cubic SrRuO3 / PBEsol / mean density of states in a window of roughly ±0.2 eV centred on E_F: 0.594 states/eV per atom / spin polarisation near the Fermi level: 8.92 % / maximum site-projected spin moment: 0.729 μ_B; vs observed: SrRuO3 (perovskite, Pnma): ordered moment 1.4 μB (for Ru, neutron diffraction)
Mg3Al (space group P63/mmc) / PBEsol (remark: doubtful) / mean density of states in a window of roughly ±0.2 eV centred on E_F: 0.460 states/eV per atom
EuMnO2 (space group R-3m, No. 166) / PBE (remark: not the ground state; doubtful) / mean density of states in a window of roughly ±0.2 eV centred on E_F: 0.903 states/eV per atom / spin polarisation near the Fermi level: 63.89 %
MnCoPt3Pd3 (space group P-4m2, No. 115) / PW91 / mean density of states in a window of roughly ±0.2 eV centred on E_F: 1.192 states/eV per atom / spin polarisation near the Fermi level: -26.83 % / maximum site-projected spin moment: 3.728 μ_B
Mo2SeTe3, freestanding sheet, biaxial in-plane strain ε = +1.5% / PBE+D3(BJ) / mean density of states in a window of roughly ±0.2 eV centred on E_F: 0.318 states/eV per atom / E(ε) − E(0): 4.705 meV atom⁻¹ / avg. in-plane σ_2D (tension > 0): 3.118 N/m
WMo3N4 (space group P-3m1, No. 164), biaxially strained by -1% in the (0001) plane / PBE / mean density of states in a window of roughly ±0.2 eV centred on E_F: 0.375 states/eV per atom / E(ε) − E(0): 4.447 meV atom⁻¹ / average in-plane stress (tensile positive): -7.297 GPa
Ta2W2Mo (space group Fmm2, No. 42) / PBE / mean density of states in a window of roughly ±0.2 eV centred on E_F: 0.551 states/eV per atom
MnFeCo2Ni4 (space group Pmm2, No. 25), uniaxial [100] strain of +1% / PBE / mean density of states in a window of roughly ±0.2 eV centred on E_F: 0.949 states/eV per atom / spin polarisation near the Fermi level: -31.58 % / maximum site-projected spin moment: 3.078 μ_B / E(ε) − E(0): 0.374 meV atom⁻¹ / uniaxial normal stress (compression negative): 1.469 GPa